Crystal; System; Functional; Remark; ⁴⁷Ti quadrupolar coupling constant [MHz]
rutile TiO2; Mo_Ti center, charge 0, spin 1, about C2h symmetry, nucleus: Ti with 6 O at 1.89 to 2.00 Å, 2.97 Å from the atom with the most spin, mean of 2 alike; PBEsol on HSE06 geometries; not checked against measurements; 16.2